Simulation summary

Q: What does r²SCAN give for the asymmetric 34.3° tilt grain boundary about [110], (-6 6 5)/(1 -1 -3) in bcc Mo?
A: The areal excess volume is 0.28 Å and the minimum Mo-Mo distance is 2.37 Å.

Task: estimate the transition-state theory on ωB97M-V//r2SCAN+rVV10 result for the reaction O-H* + HfCl4 → O-HfCl3* + HCl at a full inhibitor layer of (dimethylamino)trimethylsilane (bound by SiMe3(NMe2) + H* → SiC3H9* + C2H7N; 2.8 per nm²), less one molecule per cell, on amorphous SiO2 with 4.1 OH per nm² (1.45 nm² cell, gas at 10 Pa) (remark: not checked against measurements; one patch of a glass that a learned potential made; the slab has a lower form; with estimated vibrations).
Answer: log10 of the net rate per site in s⁻¹ at 150 °C, ignoring competing reactions 2.8, log10 of the net rate per site in s⁻¹ at 250 °C, ignoring competing reactions 2.2 and log10 of the net rate per site in s⁻¹ at 350 °C, ignoring competing reactions 1.8

Task: estimate the transition-state theory on r2SCAN+rVV10 result for MoO2Cl2 adsorbed on a full inhibitor layer of acetylacetone (enol) (bound by Hacac + NH2* → C5H7O2* + NH3; 3.4 per nm²) on non-crystalline Si3N4 with 4.3 surface NH2 and 4.3 surface NH per square nanometer (lateral cell area: 1.16 nm²) (remark: not checked against measurements; one patch of a glass that a learned potential made; the slab has a lower form; with estimated vibrations).
Answer: Arrhenius activation energy of molecular desorption at 400 °C 0.87 eV, log10(ν_des / s⁻¹) for desorption of the intact molecule at 400 °C 17.3, log10(k_des/s⁻¹) for molecular desorption at 250 °C 8.9, log10(k_des/s⁻¹) for molecular desorption at 400 °C 10.8 and log10(k_des/s⁻¹) for molecular desorption at 550 °C 12.0

Q: What does transition-state theory on rev-vdW-DF2//r2SCAN+rVV10 give for the reaction SiH4(g) → SiH3* + H* (dissociative adsorption; SiH3 goes to the Ge atom and H to the Si atom) at two neighbouring rebonded atoms at a step's foot (bare Si and bare Ge) on otherwise H-terminated Si(001)-(2×1) with rebonded SB steps (4.73 nm² slab cell) (remark: r2SCAN+rVV10 missed its lab check on barriers)?
A: The base-10 logarithm of the per-site rate (s⁻¹, per free site) of barrier crossing from the gas at 1 Torr and 1000 °C is 4.6, the common logarithm of the rate constant in s⁻¹ for the adsorbed reactant to cross the barrier at 400 °C is 11.3, the common logarithm of the rate constant in s⁻¹ for the adsorbed reactant to cross the barrier at 600 °C is 11.4, the common logarithm of the rate constant in s⁻¹ for the adsorbed reactant to cross the barrier at 800 °C is 11.5 and the common logarithm of the rate constant in s⁻¹ for the adsorbed reactant to cross the barrier at 1000 °C is 11.6.